DFT results

| Crystal | System | Theory | Remark | E_mix (reference: Ge5SiP6 and Ge5CP6 sheets of the same type) [meV atom⁻¹] |
|---|---|---|---|---|
| Ge10SiCP12 | two-dimensional crystal | PBE | doubtful: it includes the strain energy of another functional's geometry | -5.774 |